Calculated properties

| Compound | System | Theory | Remark | Result |
|---|---|---|---|---|
| amorphous Al2O3 on amorphous InGa3Zn2O8 | model's 8 O atoms bonded to two Ga and one In in the amorphous InGa3Zn2O8 in a stack | PBEsol on HSE06 geometries | atoms' shifts narrowly missed their lab check; one small model of the interface | mean initial-state O 1s binding-energy shift (relative to the mean line inside the amorphous InGa3Zn2O8) -0.06 eV; lowest initial-state O 1s binding-energy shift (relative to the mean line inside the amorphous InGa3Zn2O8) -0.36 eV; highest initial-state O 1s binding-energy shift (relative to the mean line inside the amorphous InGa3Zn2O8) 0.35 eV |
| InGaZnO4 with an amorphous structure | 13 O atoms (those within 4 Å of the defect) at an O vacancy holding one H (charge -1; as H on metal; the missing O was bonded to 2 In and 1 Ga; nearest metals Ga at 2.1 Å, Ga at 2.3 Å, In at 2.6 Å, In at 2.8 Å and In at 3.5 Å) | r2SCAN meta-GGA | not checked against measurements; a learned potential made the glass; it may ionize in a larger cell; metals trap two of the electrons, and in HSE06 such forms are almost never as stable as charge +1; without the cell's charged background, about 0.2 eV higher per unit of positive charge | mean initial-state O 1s binding-energy shift (relative to the same atoms without the defect) 0.10 eV |
| In-Ga-Zn oxide (amorphous, 1:3:2 metal atomic ratio) | 11 O atoms (those within 4 Å of the defect) at an O vacancy (charge 0; the missing O was bonded to 1 In, 1 Ga and 2 Zn; nearest metals Ga at 1.4 Å, Zn at 1.4 Å, In at 2.5 Å, Zn at 2.7 Å and Zn at 3.4 Å) | r2SCAN meta-GGA | not checked against measurements; a learned potential made the glass | mean initial-state O 1s binding-energy shift (relative to the same atoms without the defect) -0.01 eV |
| amorphous indium gallium oxide with an atomic In:Ga ratio of 3:1 | 108 O atoms, pristine structure from quench run 3 | r2SCAN meta-GGA | not checked against measurements; a learned potential made the glass | mean initial-state O 1s binding-energy shift (of the 29 bonded to 2 In and 1 Ga, relative to the mean of all) -0.08 eV; mean initial-state O 1s binding-energy shift (of the 3 bonded to 2 In and 2 Ga, relative to the mean of all) 0.52 eV; mean initial-state O 1s binding-energy shift (of the 15 bonded to 3 In, relative to the mean of all) -0.34 eV; mean initial-state O 1s binding-energy shift (of the 24 bonded to 3 In and 1 Ga, relative to the mean of all) 0.14 eV; mean initial-state O 1s binding-energy shift (of the 29 bonded to 4 In, relative to the mean of all) 0.08 eV; mean initial-state O 1s binding-energy shift (of the 8 bonded to 1 In and 2 Ga, relative to the mean of all) -0.01 eV |
| amorphous In-Ga-Zn oxide (In:Ga:Zn = 5:1:3) | 11 non-hydroxyl O atoms (those within 4 Å of the defect) at interstitial H (charge +1; as a hydroxyl; nearest metals Zn at 2.2 Å, Ga at 2.5 Å, In at 2.7 Å, In at 2.7 Å and In at 2.7 Å) | r2SCAN meta-GGA | not checked against measurements; a learned potential made the glass; the structure isn't a minimum in HSE06; without the cell's charged background, about 0.2 eV higher per unit of positive charge | mean initial-state O 1s binding-energy shift (relative to the same atoms without the defect) 0.14 eV |
| In-Ga-Zn oxide (amorphous, 4:2:3 metal atomic ratio) | 18 O atoms (those within 4 Å of the defect) at an O vacancy holding one H (charge -1; as H on metal; the missing O was bonded to 3 In and 1 Zn; nearest metals In at 1.9 Å, In at 2.2 Å, In at 2.2 Å, In at 2.4 Å and Zn at 2.9 Å) | r2SCAN meta-GGA | not checked against measurements; a learned potential made the glass; it may ionize in a larger cell; metals trap two of the electrons, and in HSE06 such forms are almost never as stable as charge +1; without the cell's charged background, about 0.2 eV higher per unit of positive charge | mean initial-state O 1s binding-energy shift (relative to the same atoms without the defect) -0.09 eV |
| amorphous Al2O3 on an amorphous In3GaZn2O8 substrate | model's 3 O atoms bonded to two In and one Al in the amorphous In3GaZn2O8 in a stack | PBEsol on HSE06 geometries | atoms' shifts narrowly missed their lab check; one small model of the interface | mean initial-state O 1s binding-energy shift (relative to the mean line inside the amorphous In3GaZn2O8) -0.68 eV; lowest initial-state O 1s binding-energy shift (relative to the mean line inside the amorphous In3GaZn2O8) -0.88 eV; highest initial-state O 1s binding-energy shift (relative to the mean line inside the amorphous In3GaZn2O8) -0.43 eV |
| amorphous indium gallium oxide with an atomic In:Ga ratio of 1:5 | 13 non-hydroxyl O atoms (those within 4 Å of the defect) at interstitial H (charge -1; as a hydroxyl; nearest metals Ga at 2.3 Å, Ga at 2.4 Å, In at 2.6 Å, Ga at 2.8 Å and Ga at 3.0 Å) | r2SCAN meta-GGA | not checked against measurements; a learned potential made the glass; metals trap two of the electrons, and in HSE06 such forms are almost never as stable as charge +1; without the cell's charged background, about 0.2 eV higher per unit of positive charge | mean initial-state O 1s binding-energy shift (relative to the same atoms without the defect) -0.30 eV |
| In-Ga-Zn oxide (amorphous, 3:1:2 metal atomic ratio) | 11 O atoms (those within 4 Å of the defect) at an O vacancy (charge +2; the missing O was bonded to 3 In and 1 Zn; nearest metals In at 2.4 Å, In at 2.5 Å, In at 2.6 Å, Zn at 2.8 Å and In at 3.5 Å) | r2SCAN meta-GGA | not checked against measurements; a learned potential made the glass; without the cell's charged background, about 0.2 eV higher per unit of positive charge | mean initial-state O 1s binding-energy shift (relative to the same atoms without the defect) 0.20 eV |
| In-Ga-Zn oxide (amorphous, 5:1:6 metal atomic ratio) | 15 O atoms (those within 4 Å of the defect) at an O vacancy holding two H (charge 0; as two H on metals; the missing O was bonded to 1 In, 1 Ga and 1 Zn; nearest metals Zn at 1.9 Å, Ga at 1.9 Å, In at 2.3 Å, Zn at 3.4 Å and Zn at 3.5 Å) | r2SCAN meta-GGA | not checked against measurements; a learned potential made the glass | mean initial-state O 1s binding-energy shift (relative to the same atoms without the defect) -0.04 eV |
| monoclinic HfO2(001) film with TaC(001) top and bottom electrodes | model's 43 O atoms bonded to four Hf in the monoclinic HfO2(001) in a stack | PBEsol on r2SCAN geometries | atoms' shifts narrowly missed their lab check; one small model of the interface; the shift's zero is unsure by a few tenths of an eV | mean initial-state O 1s binding-energy shift (relative to the mean line 3 to 5.5 Å from the metal in the monoclinic HfO2(001)) 0.33 eV; lowest initial-state O 1s binding-energy shift (relative to the mean line 3 to 5.5 Å from the metal in the monoclinic HfO2(001)) -0.12 eV; highest initial-state O 1s binding-energy shift (relative to the mean line 3 to 5.5 Å from the metal in the monoclinic HfO2(001)) 0.67 eV |
| In-Ga-Zn oxide (amorphous, 3:1:1 metal atomic ratio) | 13 O atoms (those within 4 Å of the defect) at an O vacancy holding one H (charge -1; as H on metal; the missing O was bonded to 2 In and 2 Zn; nearest metals Zn at 2.0 Å, In at 2.3 Å, In at 2.4 Å, Ga at 2.5 Å and Zn at 2.6 Å) | r2SCAN meta-GGA | not checked against measurements; a learned potential made the glass; it may ionize in a larger cell; metals trap two of the electrons, and in HSE06 such forms are almost never as stable as charge +1; without the cell's charged background, about 0.2 eV higher per unit of positive charge | mean initial-state O 1s binding-energy shift (relative to the same atoms without the defect) 0.01 eV |